r2SCAN run on Ba1 Cu1 O6 Se2 in C2/c, #15, for T = 300 K finished: phonon frequency below which 50% of the heat is carried = 46 cm-1, phonon frequency below which 90% of the heat is carried = 234 cm-1
r2SCAN+U run on delafossite AgFeO₂ in R-3m, #166, for T = 600 K finished: a-axis lattice thermal conductivity of a single 100 nm grain = 6.2 W m-1 K-1, intragrain lattice thermal conductivity along b for a grain size of 100 nm = 6.2 W m-1 K-1, lattice thermal conductivity along the c axis within a single 100 nm grain = 7.5 W m-1 K-1